When CdCu<sub>3</sub> in Pm-3m, cubic is calculated with MS-B86bl (remark: doubtful), the mean Fermi speed is 11.15 10⁵ m/s.

We ran r²SCAN on SnInSb<sub>2</sub> in R-3m, rhombohedral and found that its mean Fermi speed is 9.752 10⁵ m/s.

When InTi in Pmma, orthorhombic is calculated with r²SCAN, the mean Fermi speed is 2.547 10⁵ m/s, the modulus of rigidity (Hill average) is 49.49 GPa, the Young's modulus (Voigt–Reuss–Hill average) is 127.8 GPa, the Poisson's ratio (Voigt–Reuss–Hill average) is 0.291, the speed of sound (longitudinal, polycrystalline) is 4.879 km/s and the polycrystalline transverse sound velocity is 2.650 km/s.

When Y2PtNi in P4/mmm is calculated with HSE06 (remark: doubtful), the mean Fermi speed is 7.395 10⁵ m/s.

When Nb<sub>2</sub>ScSi in P4/mmm, tetragonal is calculated with HSE06 (remark: doubtful), the mean Fermi speed is 3.753 10⁵ m/s.

We ran r2SCAN+SOC on TaHf<sub>2</sub>N in Cmmm, orthorhombic (remark: doubtful) and found that its mean Fermi speed is 4.339 10⁵ m/s.

When CuPd<sub>3</sub> in Pm-3m, cubic is calculated with PBEsol+SOC (remark: doubtful), the mean Fermi speed is 3.171 10⁵ m/s.

When NiRuY<sub>2</sub> in P4/mmm, tetragonal is calculated with PBEsol (remark: doubtful), the mean Fermi speed is 4.075 10⁵ m/s.

We ran r²SCAN on SnCd<sub>2</sub>Mg in P4/mmm, tetragonal (remark: doubtful) and found that its mean Fermi speed is 12.50 10⁵ m/s.

We ran mBEEF on ordered W<sub>0.75</sub>Mo<sub>0.25</sub> in Fm-3m, cubic and found that its mean Fermi speed is 5.606 10⁵ m/s.

We ran HSE06 on InPd<sub>2</sub>Au in I4/mmm, tetragonal (remark: doubtful) and found that its mean Fermi speed is 12.07 10⁵ m/s.

We ran LAK on Au2CuZn in P4/mmm (remark: doubtful) and found that its mean Fermi speed is 12.49 10⁵ m/s.

We ran AM05 on CaAg2In in Fm-3m (remark: doubtful) and found that its mean Fermi speed is 8.000 10⁵ m/s.

We ran MS1 on AgPdY<sub>2</sub> in P4/mmm, tetragonal (remark: doubtful) and found that its mean Fermi speed is 5.262 10⁵ m/s.

When HgYAuGa in F-43m (on the lattice of MgYAuGa) is calculated with r²SCAN (remark: doubtful), the mean Fermi speed is 9.349 10⁵ m/s.

We ran PBEsol on ZrS in P4/nmm (+1.6% biaxial strain in the (110) plane, other dimensions held) (remark: doubtful) and found that its mean Fermi speed is 4.882 10⁵ m/s.

We ran r²SCAN on CaGe in Cmcm (+3% biaxial strain in the (001) plane, other dimensions held) (remark: doubtful) and found that its mean Fermi speed is 3.916 10⁵ m/s.

We ran HSE06 on PtAg3 in Pm-3m and found that its mean Fermi speed is 10.51 10⁵ m/s.

When Ti2S in P-3m1 (on the lattice of Zr2S) is calculated with HSE12+SOC (remark: doubtful), the mean Fermi speed is 2.306 10⁵ m/s.

When ZrPdGa in P-6m2 is calculated with r2SCAN+SOC, the mean Fermi speed is 4.278 10⁵ m/s.

We ran TM on AuV in P4/nmm, tetragonal (in the unit cell of TiAu) (remark: doubtful) and found that its mean Fermi speed is 2.925 10⁵ m/s.

We ran SCAN on Li<sub>3</sub>Au in Pm-3m, cubic (remark: doubtful) and found that its mean Fermi speed is 8.136 10⁵ m/s.

When MoAu2Cu in P4mm is calculated with PBEsol (remark: doubtful), the mean Fermi speed is 4.005 10⁵ m/s.

When SrZrPt2 in P4/mmm is calculated with MS0 (remark: doubtful), the mean Fermi speed is 4.985 10⁵ m/s.

When AgLaZnCa in P4mm, tetragonal is calculated with r²SCAN (remark: doubtful), the mean Fermi speed is 3.335 10⁵ m/s.

We ran r²SCAN on InAgAuSn in I-4m2, tetragonal (remark: doubtful) and found that its mean Fermi speed is 10.02 10⁵ m/s.

We ran r²SCAN on Nb3Zn in Pm-3m (remark: doubtful) and found that its mean Fermi speed is 3.467 10⁵ m/s.

When CuAgZn in I4mm, tetragonal is calculated with LDA (remark: doubtful), the mean Fermi speed is 12.27 10⁵ m/s.

We ran PBEsol on CuNiRuTa in Pmmm, orthorhombic (remark: doubtful) and found that its mean Fermi speed is 3.519 10⁵ m/s.

We ran r²SCAN on AlTiC<sub>2</sub> in P3m1, trigonal (in the unit cell of WAlC<sub>2</sub>) and found that its mean Fermi speed is 1.683 10⁵ m/s and its spin polarisation in the vicinity of the Fermi level is -92.91 %.

When RuMoV<sub>2</sub> in Fm-3m, cubic (in the unit cell of Nb<sub>2</sub>MoRu) is calculated with r²SCAN (remark: doubtful), the mean Fermi speed is 2.303 10⁵ m/s.

When Rh3Cu in P4/mmm is calculated with r2SCAN+rVV10 (remark: doubtful), the mean Fermi speed is 4.037 10⁵ m/s.